La3Pt5Si in No. 74
functional: DFT (r2SCAN)
main component Vzz of the EFG tensor at Si: 0.39 ×10²¹ V/m²
quadrupole asymmetry parameter for silicon: 0.35

Mg2PdAu in No. 123
functional: DFT (r2SCAN)
main component Vzz of the EFG tensor at Au: -4.54 ×10²¹ V/m²
quadrupole asymmetry parameter for gold: 0.00
Au quadrupolar coupling magnitude: 60.0 MHz
highest Au NQR frequency: 30.0 MHz